In6Ga6S6TeSe5 (space group P31m) by PBE+D3(BJ) → density 4.898 g/cm³, mean distance to the nearest neighbour 2.520 Å, lattice constant a 6.629 Å, lattice constant c 16.23 Å, mean distance from Se to its 3 nearest neighbours 2.613 Å, mean distance from Te to its 3 nearest neighbours 2.780 Å
Hg4Te3Se (space group P-43m) by PBE → volume 35.2 Å³/atom
HfNbC₂ (space group P4/mmm), (110) surface, 9.1 Å thick by RPBE (remark: doubtful: it includes the strain energy of another functional's geometry) → surface energy 1.25 J/m2
BiSb₇ (space group R3m) by r2SCAN → lattice constant a 8.751 Å, lattice constant c 11.71 Å
K₂HgO₂ (space group I4/mmm), (100) surface, 3.9 Å thick by PBEsol → ionization potential 2.80 eV
carborundum (SiC) (space group C2/m), B on the C site, 1-in-14 replacement by LDA → calculated gap between filled and empty levels 0.000 eV
CuPt-ordered In₂PAs, neutral H interstitial, pure-element reservoirs, 28-atom supercell by PBEsol+D3(BJ) (remark: doubtful: it includes the strain energy of another functional's geometry) → formation energy 0.97 eV
Nb₄V₂C₃N₃ (space group C2/m), (100) surface, 9.1 Å thick by PBE → work function 3.86 eV
nickel monoaluminide (NiAl) (space group R3̄m), (112̄0) surface, 9.5 Å thick by PBEsol → density of states within about 0.2 eV of the Fermi level 0.588 states/eV per atom
yttrium orthoniobate (YNbO₄) (space group P2/c), (001) surface, 10.5 Å thick by HSE06@PBE → calculated band gap 5.53 eV [experiment: bulk YNbO4 (C2/c): band gap 4.1 eV]
CdZnSn₂O₆ (space group R3), neutral Cd vacancy, pure-element reservoirs, 40-atom supercell by SevenNet-0+D3(BJ) (machine-learned potential) → formation energy 4.81 eV
YScInN₃ (space group P3m1), Ti on the Y site, 1-in-4 replacement by PET-OMAD-S (machine-learned potential) → substitution energy 0.51 eV
GeSi₄C₄Sn (space group Cm), P on the Si site (site 1 of 4), 1-in-12 replacement by optB86b-vdW (remark: doubtful: it includes the strain energy of another functional's geometry) → substitution energy 1.45 eV
CdAs2O6 (space group P-31m), (11-20) surface, 4.9 Å film by PBEsol → surface energy 0.82 J/m2
RbO (space group Immm), (100) surface, 10.4 Å thick by HSE06@PBE → ionization potential 3.37 eV
Al₅In₂GaAs₈ (space group I4̄m2) by PBEsol → volume 24.0 Å³/atom
wurtzite CdTe (space group P63mc), (11-20) surface, 11.7 Å film by HSE06@PBE → ionization potential 5.80 eV [experiment: CdTe (phase not stated): ionisation energy 5.78 eV (photothreshold)]
Pb2ZrSnO6 (space group P4mm) by PBEsol → lattice constant a 4.118 Å, density 8.505 g/cm³, mean distance to the nearest neighbour 2.139 Å, mean distance from Sn to its nearest neighbour 1.987 Å
SnGe2C (space group R3m), Si substituting for Ge (next to 3 Ge and 1 Sn), 1 in 14 by PBEsol → substitution energy -0.01 eV
α-NaH2N (space group Fddd), neutral N interstitial, 32-atom cell by PBE+D3(BJ) → net spin moment of the cell 1 μB, largest spin moment on one atom 0.434 μB
PdCoNi5AgIn4 (space group Pmm2) by SevenNet-0 (machine-learned potential) → volume 16.7 Å³/atom
Ga₂SeS (space group P3̄m1), 2D sheet, 2 monolayers by PBE+D3(BJ) → calculated band gap 1.83 eV
Hf₄TaC₅ (space group I4/m), neutral Ta-on-Hf antisite defect, pure-element reservoirs, 30-atom supercell by r2SCAN → formation energy 0.84 eV
rhodium monogermanide (RhGe) (space group P6₃mc), (112̄0) surface, 3.7 Å thick by PBE → work function 4.77 eV